Q: What does HSE06 on r2SCAN geometries give for an O atom (neighbours Ga at 1.86 Å (which has 4 O), Ga at 1.92 Å (5 O), In at 2.09 Å (4 O); 2.96 Å from the defect) at an O vacancy holding one H (charge +1; as H on metal; the missing O was bonded to 2 In and 2 Zn; nearest metals Zn at 1.7 Å, In at 2.3 Å, Zn at 2.4 Å, In at 2.8 Å and Zn at 4.3 Å) in amorphous InGaZnO4 of low density (5.24 g/cm³) (remark: such values missed their lab check; a learned potential made the glass; includes a lasting rearrangement of the glass)?
A: The ¹⁷O QCC (C_Q) is 5.05 MHz and the EFG asymmetry parameter η is 0.61.